## CdMg2ZnO4 in Amm2
PBEsol results
density: 4.472 g/cm³
mean distance to the nearest neighbour: 1.986 Å
lattice constant a: 3.330 Å
lattice constant b: 7.887 Å
lattice constant c: 8.211 Å
mean distance from Zn to its 4 nearest neighbours: 2.010 Å

## Ru3Ag in P4/mmm
MACE-MPA-0 (machine-learned potential) results
bulk modulus: 178 GPa

## InAlO3 in C2/m
SevenNet-l3i5 (machine-learned potential) results
bulk modulus: 139 GPa

## CaZrSi2 in Amm2, (010)-oriented surface, 8.2 Å film
MACE-MPA-0 (machine-learned potential) results
surface energy: 1.35 J/m²

## zinc-blende AlAs, (110)-oriented surface, 12.0 Å film
r²SCAN results
theoretical band gap: 1.38 eV
measured: bulk AlAs (F-43m): band gap 2.16 eV (298 K)

## ScCu2InO4 in C2/m
PBEsol+U results
electron effective mass: 0.47 electron masses

## HfZrTiN3 in Imm2
PET-OMAD-S (machine-learned potential) results
bulk modulus: 242 GPa

## Sn3SSe5, sheet
r²SCAN results
remark: doubtful
ionization energy: 6.33 eV

## BP, (110) film, about 10 Å thick
HSE06@PBE results
theoretical smallest direct gap: 2.372 eV

## MnGeCl6 in R3, sheet, 1 layer
PBEsol results
magnetic moment: 0.62 μB per atom

## Ge6Si in Cm
PBEsol results
lattice constant a: 13.24 Å
lattice constant b: 4.000 Å
lattice constant c: 11.96 Å
β of the conventional cell: 95.70 °

## HfZrO4 in P2_1, (001)-oriented surface, 5.2 Å film
PBEsol results
mean distance to the nearest neighbour: 1.976 Å
distance between the film's outermost nuclei: 4.541 Å
shortest distance between two atoms: 1.917 Å

## WMoSe4 in Pmma, sheet, 1 layer
rVV10 results
ionization energy: 5.34 eV

## Sb2STe2 in R3m, sheet, 1 layer
PBE+D3(BJ) results
remark: doubtful
electron affinity: 4.84 eV

## MgY2C2 in P-6m2
r²SCAN results
remark: doubtful
density of states within about 0.2 eV of the Fermi level: 0.052 states/eV per atom

## Ca2SnP2Cl2 in Pm
LDA results
bulk modulus: 36 GPa